DFT results

PBEsol run on amorphous InGaZnO4 with 6.9 OH per nm², band of the torsion of OH bonded to Ga (one mode per cell) at the reacting site before the step O-H* + TiCl4 → O-TiCl3* + HCl, 1.2 nm² cell (remark: such values missed their lab check in r2SCAN+rVV10; one small patch, and a learned potential made the glass) finished: ω_harm = 577 cm^-1
PBEsol run on nickel in Fm-3m, close-packed step with a triangular microfacet (type B) between (111) terraces, unreconstructed, one layer high, from the vicinal (775) surface with terraces 13.4 Å wide (remark: such dipoles came out smaller than the few measured ones) finished: step dipole moment per repeat unit (positive when it reduces the work function) = 0.168 D
r²SCAN run on V_N–2H complex near the interface of Si3N4 on the polar GaN faces, 5.1 Å into the amorphous Si3N4 from interface 1, the Ga face, (0001), of GaN against Si3N4 (remark: one site in one model; includes a wider rearrangement of the stack; the carrier is trapped on other atoms nearby; the passivant doesn't stay bonded at the defect; not checked against measurements) finished: passivation energy gain relative to 2 free H atoms (positive = bound), for charge +2 both with and without the added atoms = 6.53 eV
ωB97M-V//r2SCAN+rVV10 run on CF2 on fluorinated bixbyite Y2O3(111) (9.3 F/nm²), coverage 0.52 per nm², intact (remark: not checked against measurements; one of several forms of this termination; at best metastable, as a reacted form is lower in r2SCAN+rVV10) finished: adsorption energy (negative if bound) = -1.72 eV
r2SCAN-D4/SMD//B3LYP-D4 run on aqueous-phase Si-N cleavage by HF + HCl in Si(NHSiH3)(NH2)2-NH2 (SiN cluster model), 3 further explicit waters, etchant at 1 mol/L, its parts already together, associative path (remark: this method missed its lab check; ωB97M-V's Si-N barriers are far below those from measured etch rates) finished: Gibbs free energy barrier at 25 °C (largest rise from the reactants or any preceding minimum) = 31.9 kJ mol⁻¹, decadic logarithm of the Eyring–Polanyi rate per bond in s⁻¹ at 25 °C with the pre-formed etchant complex at 1 mol dm⁻³ = 7.2
LC-ωPBE-D3(BJ)/SMD//B3LYP-D4 run on aqueous cleavage of the Si-N bond of SiCl(OH)2-NHSiH3 (a cluster model of nitride with leftover Cl) by HF with H3PO4, 3 further explicit waters, etchant at 1 mol/L, its parts already together, associative path (remark: this method missed its lab check; ωB97M-V's Si-N barriers are far below those from measured etch rates) finished: Gibbs free energy barrier at 25 °C (largest rise from the reactants or any preceding minimum) = 46.3 kJ mol⁻¹, decadic logarithm of the Eyring–Polanyi rate per bond in s⁻¹ at 25 °C with the pre-formed etchant complex at 1 mol dm⁻³ = 4.7
r²SCAN run on amorphous ternary oxide containing indium and zinc in a mole ratio of 1 to 1, O atom (bonded to 1 In and 2 Zn; 2.95 Å from the defect) at interstitial H (charge -1; as H on metal; nearest metals Zn at 1.6 Å, In at 2.0 Å, Zn at 2.4 Å, Zn at 2.7 Å and Zn at 3.1 Å) (remark: not checked against measurements; a learned potential made the glass; usually not the lowest form at this charge; includes a lasting rearrangement of the glass; without the cell's charged background, about 0.2 eV higher per unit of positive charge; with the core hole its sign may differ) finished: initial-state chemical shift of the O 1s binding energy from its mean in the defect-free film = -0.46 eV, O 1s binding energy shift without final-state effects, relative to the same atom in the absence of the defect = 0.04 eV
PBEsol ΔSCF on r2SCAN+rVV10 geometries run on amorphous Ta2O5 surface with OH at an areal density of 4.7 nm⁻², N atom (in C7H12NOZr; bonded to 2 C and Zr) of the adsorbed product of the step O-Zr(C5H5)(NMe2)2* + H2O → O-Zr(C5H5)(NMe2)(OH)* + HNMe2 (earlier: ZrCp(NMe2)3 binds at O-H and loses NMe2 as HNMe2), coverage 0.79 per nm² (remark: not checked against measurements; one small patch, and a learned potential made the glass; the surface is metastable, as it has a lower form; the product may have lower forms) finished: core-electron binding-energy shift, N 1s, relative to N bonded to 2 C and Zr in ZrCp(NMe2)3 gas, averaged over 3 such sites = -0.21 eV
r2SCAN+rVV10 run on substrate-free HfO2 film 6 cation layers thick, cut parallel to the (001) plane of the monoclinic P21/c crystal, 2×1 cell, bare, doped with 1 Y for Hf and 1 interstitial H per 53 Å² cell, dopants in the outermost cation layer (remark: not checked against measurements) finished: site-averaged yttrium effective coordination number = 4.1, average nearest-neighbor bond length of Y = 2.192 Å, mean net atomic charge of Y from Bader analysis = 2.23 e, shortest Y–H distance = 2.91 Å, average change in bond vectors far from the dopants = 0.01 Å
DD-PBE0 on HSE06 geometries run on 3C-SiC in F-43m, Ag on Si's site, 3C polytype, charge -1, spin 1, about C3v symmetry finished: summed spin population Σρ(Ag) = 0.34 electrons, summed spin population Σρ(C) = 1.50 electrons, summed spin population Σρ(Si) = 0.16 electrons
r²SCAN run on amorphous ternary oxide containing indium and gallium in a mole ratio of 2 to 1, O atom (bonded to 3 In and 1 Ga; 2.49 Å from the defect) at an O vacancy (charge +2; the missing O was bonded to 4 In; nearest metals In at 1.8 Å, In at 2.3 Å, In at 2.5 Å, In at 2.8 Å and Ga at 3.5 Å) (remark: such values missed their lab check; a learned potential made the glass; includes a lasting rearrangement of the glass) finished: ¹⁷O NMR quadrupolar coupling parameter C_Q = 3.13 MHz, asymmetry parameter η of the electric field gradient tensor = 0.84
LAK on r2SCAN geometries run on amorphous ternary oxide containing indium and zinc in a mole ratio of 1 to 2, O atom (bonded to 2 In and 1 Zn; to 2 In and 2 Zn without the defect; 1.71 Å from the defect) at interstitial H (charge -1; as a hydroxyl; nearest metals Zn at 2.5 Å, Zn at 2.7 Å, In at 2.8 Å, Zn at 2.8 Å and In at 3.1 Å) (remark: such values missed their lab check; a learned potential made the glass; it may ionize in a larger cell; metals trap two of the electrons, and in HSE06 such forms are almost never as stable as charge +1; includes a lasting rearrangement of the glass) finished: ¹⁷O NMR quadrupolar coupling parameter C_Q = 1.55 MHz
RPBE//rev-vdW-DF2 run on C2H5 adsorbed on Ru(0001) precovered with 2.5 acac per nm², 1.59 nm² cell, acac: acetylacetonate (remark: the same calculation in rev-vdW-DF2 missed its lab check on clean surfaces; the clean surface's cell may differ in width) finished: coverage-induced change in adsorption energy from the clean surface (positive if weaker) = 0.28 eV
HSE06 run on cubic diindium trioxide, In-site Mo adjacent to a F interstitial, charge +1, spin 1/2, on the In site with 6 O at a mean 2.19 Å, about C1 symmetry, nucleus: In with 6 O at 2.17 to 2.31 Å, 3.75 Å from the atom with the most spin finished: NQCC of ¹¹⁵In = 181 MHz, ηQ = 0.44, net spin within the atom's Voronoi cell = 0.004 electrons, s-projected spin magnetization within the atom's PAW sphere = 0.002 electrons, p contribution to the site's PAW-sphere spin magnetisation = 0.002 electrons, integrated d spin density inside the atomic PAW sphere = 0.001 electrons
r²SCAN run on titanium diboride in P6/mmm, Ti-site Os (remark: not checked against measurements; may not be converged with the cell's size) finished: solution energy of Os relative to bulk Os and bulk Ti = 4.65 eV
r2SCAN ΔSCF on r2SCAN+rVV10 geometries run on amorphous HfO2 surface with OH at an areal density of 6.7 nm⁻², surface Hf atom (bonded to 6 O, and to N of the adsorbate; 3.1 Å below the adsorbate-free surface's top heavy atom) beside the adsorbed product of the step O-H* + O-Hf(C5H5)(NMe2)2* → (O)2Hf(C5H5)(NMe2)* + HNMe2 (earlier: HfCp(NMe2)3 binds at O-H and loses NMe2 as HNMe2), coverage 0.84 per nm² (remark: its lab check passed, but had no case like this; one small patch, and a learned potential made the glass; the product may have lower forms; less sure for a transition metal in a compound) finished: XPS chemical shift of Hf 4f7/2 from the substrate component = 0.44 eV, Hf 4f7/2 CLS in the initial-state approximation, relative to the substrate peak = 0.44 eV, Hf 4f7/2 final-state shift vs. the substrate line = 0.00 eV
r2SCAN+rVV10 run on GaN(0001) with 1.0 × 10¹⁴ HCl/cm² adsorbed on an initial termination of 75% Ga–NH2 and 25% Ga–NH3, 1.05 nm² cell (remark: a rebuilt layer, which a real surface needn't reach; the polar slab has an unscreened field) finished: mean Bader charge (added Cl held by hydrogen bonds alone) = -0.76 e
r2SCAN+rVV10 run on GaN with dual cation substitution by Be (8.33%) and Zr (8.33%) in the layered-hexagonal (h-BN-type) phase, layers held planar, stress-free, one quasi-random Ga40Be4Zr4N48 cell (remark: not checked against measurements) finished: energy relative to the wurtzite phase = 363.9 meV per formula unit
HSE06 run on hexagonal lanthanum sesquioxide, O-site N adjacent to a H interstitial, charge +1, spin 1/2, on the O site with 6 La at a mean 2.73 Å, about C1 symmetry, nucleus: N with 1 H at 1.03 Å and 6 La at 2.78 to 2.92 Å, part of the defect and with the most spin (remark: this charge is never the stable one) finished: p contribution to the site's PAW-sphere spin magnetisation = 0.524 electrons
r²SCAN run on Ru substituting for Co at the Σ5 (310)[001] symmetric tilt grain boundary in fluorite CoSi2, substituting for Co 1.8 Å from the boundary plane, one solute atom per 0.89 nm² (remark: not checked against measurements) finished: segregation energy relative to a substitutional site in bulk CoSi2 (negative = favorable segregation) = -0.85 eV
PBEsol run on a single Bi adatom at a B step (with a triangular microfacet) of Hf(0001) (remark: the same calculation in r2SCAN+rVV10 missed its lab check on metal adatoms) finished: energy change on adsorbing a free atom at the step's foot (negative if bound) = -4.882 eV
PBEsol run on interstitial boron atom at the commensurate interface between tetragonal WSi2(110) and the Ta-terminated (0001) surface of WC-type TaN, one solute atom per 0.71 nm², matched at 4:9 surface cells, rotated by 0.2°, TaN strained by 3.1% and 2.3% (remark: not checked against measurements; an idealized interface, with no sites tried inside the TaN) finished: segregation energy at the most stable site, relative to an interstitial site in bulk WSi2 (negative = favourable) = -2.41 eV
r2SCAN+rVV10 run on Zr(NMe2)4 adsorbed on bare TiN(111), ending in Ti, coverage 0.68 per nm², reacted: split into ZrC8H22N4 (on Ti) and 2 × H (on Ti), 2 C-H bonds opened (remark: this method missed its lab check; the slab's magnetism is unchecked; the slab's magnetism is probably much exaggerated; other products may be lower) finished: E_ads for reactive adsorption from the gas phase (negative if exothermic) = -8.03 eV
r²SCAN run on amorphous In-Sn-Zn oxide (In:Sn:Zn = 4:1:1) (remark: a learned potential made the glass; this method missed its lab check) finished: density = 6.72 g/cm³